First-principles data

crystal	symmetry	system	method	remark	cell volume per atom [Å^3/atom]
Br3 Cs1 In1	Imm2	ε_biax = -4.5% in the (001) plane	DFT (r2SCAN)	-	42.0
ZnCd2HgS4	P-42m	-	DFT (r2SCAN)	-	23.9
S3 Se1 Sn1 V1	P3m1	-	r2SCAN+D3(BJ)	-	20.6
As3 In4 P1	P3m1	-	PET-OMat-S (machine-learned potential)	-	28.9
Br1 Cl1 K2	P4/mmm	-	PBEsol+D3(BJ)	-	30.7
Pt4Pd3Au5	Cm	-	r2SCAN+SOC	-	16.0
Al4 As3 Ga1 P2	I-4m2	uniaxially strained by +1.5% along [110]	rev-vdW-DF2	-	22.3
GaAl4N5	I-4	at 5 GPa	rMS-RPBEl	-	10.6
CsKPdGe2	P-6m2	-	hybrid DFT (HSE06)	-	43.5
TaIrRhAl	R3m	-	DFT-PBEsol	-	14.9
Ba1 Ca1 O6 Sr1 Te1	Cm	-	hybrid DFT (HSE06)	-	14.4
Br4 Hg1 V1	C2/m	-	r2SCAN+D3(BJ)	not the ground state	27.7
Al4 As4 Bi1 In1	R3m	-	GFN1-xTB (tight binding)	-	25.1
Ag2 Au4 Cd1 Zn1	I4/mmm	uniaxially strained by +3% along [110]	PET-MAD-S 1.6 (machine-learned potential)	-	17.6
S3 Se1 Te1 Zn5	R3m	-	Stillinger-Weber (force field)	-	22.3
SnPtS3Te	Pm	-	HSE06+D3(BJ)	-	21.5
P1 Se2	C2	-	HSE06+D3(BJ)	-	24.0
BeCd3Se2Te2	Pmm2	-	SevenNet-l3i5 (machine-learned potential)	-	29.5
Ge1 In4 P2 S1	I-42m	-	DFT-PBEsol	-	26.4
Al5 As2 Bi1 P2	R3m	-	rVV10	-	24.4
Mo1 S4 Zr1	Pm	-	optB88-vdW	-	20.2
Hf2ZrCN2	P3m1	-1.5% uniaxial strain along [11-20]	DFT (r2SCAN)	-	12.0
Cu1 Ir1	Pm-3m	-	MACE-MPA-0 (machine-learned potential)	-	13.1
SrOsIrSe6	P312	-	DFT (r2SCAN)	doubtful: it relaxed to a cell whose proportions differ from the given one's by over 8%	24.6